With DFT (PBEsol), we obtain for Br3Zn [C2] (remark: without LO-TO splitting) a highest phonon wavenumber at q = 0 (without LO–TO splitting) of 224 cm^-1. Calculations on Ni3Se4V [P-43m] with r2SCAN meta-GGA yield a heat of formation of -0.5 eV atom⁻¹.